Computed values

| Crystal | Space group | Case | Method | Remark | Result | experiment |
|---|---|---|---|---|---|---|
| intermetallic Zr3Al2 | #127 | - | r2SCAN | - | calculated density 5.30 g/cm³; atomization energy per atom 5.29 eV atom⁻¹; DOS at the Fermi level 0.971 per eV per atom | Zr3Al2 (P42/mnm): density 5.34 g/cm³ (X-ray density) |
| Rb2BaSnTe4 | P21/c | - | r²SCAN+rVV10 | - | calculated density 4.66 g/cm³; energy relative to the most stable decomposition products 7 meV/atom; atomization energy per atom 3.33 eV atom⁻¹ | - |
| thallium gallium aluminum telluride (Tl2GaAlTe4) | #121 | - | r2SCAN | - | magnetic moment per atom 0.00 μ_B/atom | - |
| AlBeSiO3N | #6 | - | r2SCAN | - | cell volume per atom 10.0 Å³ per atom | - |
| SrCuAsH | P4/nmm | - | r²SCAN+rVV10, for the best-conducting or the mean polarisation | - | energy ħω_pl of the lowest plasma resonance (highest-conductivity or mean polarisation) 1.62 eV | - |
| yttrium tantalum ruthenium germanide (YTaRu4Ge2) | #123 | - | r2SCAN | - | ΔEf -0.48 eV atom⁻¹ | - |
| intermetallic DyYbMg6 | #123 | - | r2SCAN | 4f moments left out | magnetic moment per atom 0.00 μ_B/atom | - |
| CaSiN2 | Pna21 | - | r2SCAN | - | calculated density 3.22 g/cm³; energy relative to the most stable decomposition products 21 meV/atom; atomization energy per atom 5.51 eV atom⁻¹ | - |
| copper aluminum ditelluride | #122 | - | r2SCAN | - | ΔEf -0.42 eV atom⁻¹ | - |
| SrAg4Au | P-6m2 | (30-31) surface | r2SCAN | - | surface energy γ 0.87 J m-2 | - |
| SnCd3Hg3TlAs3Se12 | #146 | temperature: 200 | Boltzmann equation in r²SCAN+rVV10 | - | direction-averaged lattice contribution to the thermal conductivity at 200 K from Boltzmann transport theory at the r2SCAN level 0.29 W m-1 K-1; κ_lat along the lowest-conductivity axis (T = 200 K, BTE, r²SCAN) 0.24 W m-1 K-1; ratio of maximum to minimum directional lattice thermal conductivity at 200 K from the Boltzmann transport equation with the r2SCAN functional 1.66; average phonon linewidth-to-frequency ratio at 200 K from the Boltzmann transport equation with r2SCAN 3.19 %; off-diagonal share of the lattice thermal conductivity at 200 K from r2SCAN Boltzmann transport 36.50 % | - |
| zinc blende gallium nitride | - | temperature: 300 | PBEsol | - | lattice thermal conductivity along the most conductive direction at 300 K from the Boltzmann transport equation with PBEsol 215.61 W m-1 K-1; κl,avg (300 K, isotopically pure, BTE, PBEsol) 303.70 W m-1 K-1; 4ph share of the total scattering rate of heat-carrying phonons in a PBEsol phonon BTE calculation at 300 K 7.0 %; thermal-conductivity-weighted median phonon mean free path Λ50 at 300 K (Boltzmann transport, PBEsol) 283.2 nm; lattice thermal conductivity along the a axis at 300 K from the Boltzmann transport equation with the PBEsol functional 215.61 W m-1 K-1; lattice thermal conductivity along the b axis at 300 K from the Boltzmann transport equation with PBEsol 215.61 W m-1 K-1 | GaN (P63mc): thermal conductivity 2 W/(cm K), or 200 W/(m K) (single crystal, 1e+18 carriers per cm³, in the basal plane, 298 K, n-type, laser flash) |
| Cu3In | P63/mmc | - | r2SCAN | - | magnetic moment per atom 0.00 μ_B/atom | - |
| Li2Ge3B12 | #131 | - | r2SCAN | - | ΔEf 0.03 eV atom⁻¹ | - |
| Na2SbBr5 | #2 | - | r²SCAN+rVV10 | - | cell volume per atom 30.8 Å³ per atom | - |
| calcium magnesium zinc phosphide (Ca2Mg3ZnP4) | #164 | - | r²SCANh | - | calculated Eg^dir 1.87 eV; calculated density 2.72 g/cm³; energy relative to the most stable decomposition products 5 meV/atom | - |
| N3H12CsGe4Br12 | #146 | - | r²SCAN+rVV10 | - | calculated Eg^dir 1.70 eV | - |
| Bi8Ir3Rh4NiHf7Lu | #160 | - | Meep, on r²SCAN with the gap of HSE06 | - | extinction ratio of the wire grid at 365 nm 55.8 dB; wire grid polarizer transmission (365 nm) 58 % | - |
| strontium titanium oxide (Sr3Ti3O8) | #65 | double counting: following, bands: r2scan, kelvin: 600, wavelength: 633 | r²SCAN+DMFT at 600 K with no U on the anions, paramagnetic | - | energy of the lowest-lying plasmon mode within DMFT (polarisation-averaged or polarised along the best-conducting direction) 1.88 eV | - |
| iridium monoboride | #216 | - | HSE06+D3 | - | calculated bandgap energy 0.56 eV | - |
| copper magnesium sulfide (CuMgS2) | #160 | (01-12) surface | r2SCAN | - | surface energy γ 0.47 J m-2 | - |
| potassium technetium oxide (K3Tc4O12) | #123 | - | r²SCAN+rVV10 | - | calculated bandgap energy 0.00 eV | - |
| vanadium phosphide (V4P7) | #115 | - | r2SCAN | - | shear modulus G 90 GPa; modulus of elasticity in tension 225 GPa | - |
| intermetallic Mg4Cu20CdZn15 | #166 | - | r²SCAN, for the best-conducting or the mean polarisation | above a zero of ε1 at 2.36 eV that is too damped to count | energy ħω_pl of the lowest plasma resonance (highest-conductivity or mean polarisation) 12.94 eV | - |
| Ni15Ge2O19 | #162 | - | r²SCAN+U | the magnetic order is undecided | magnetic moment per atom 0.17 μ_B/atom | - |
| sodium lithium phosphide (NaLi11P4) | #221 | - | r²SCAN+rVV10 | - | cell volume per atom 13.5 Å³ per atom | - |
| silver chloride(0001) surface | #194 | - | r2SCAN | - | IP 6.15 eV | AgCl (Fm-3m): ionisation energy 6 eV (photoemission threshold) |
| CsPaO3 | Pm-3m | - | PBEsol, harmonic | - | softest optical mode frequency at q = 0 in GGA-PBEsol (negative if unstable) 107 cm-1; highest Γ-point phonon frequency without LO-TO splitting (PBEsol) 346 cm-1; min ωph(q) over cell-doubling q (PBEsol, < 0 if imaginary) 76 cm-1; most negative imaginary-mode wavenumber calculated with the PBEsol functional (0 if none) 0 cm-1; ω_max (PBEsol phonons) 750 cm-1; average phonon frequency (PBEsol) 231 cm-1 | - |
| Zn2AlPN4 | Aem2 | - | r2SCAN | - | calculated Eg^dir 3.27 eV | - |
| sulvanite-type copper vanadium telluride(100) surface | #215 | - | r2SCAN | - | IP 4.40 eV | - |
| intermetallic HoCoSn | #62 | - | r2SCAN | 4f moments left out | magnetic moment per atom 0.00 μ_B/atom | - |
| Mo2HfCrBa4O12 | #166 | - | r2SCAN | - | calculated density 7.23 g/cm³; energy relative to the most stable decomposition products 24 meV/atom; atomization energy per atom 6.09 eV atom⁻¹; DOS at the Fermi level 0.32 per eV per atom | - |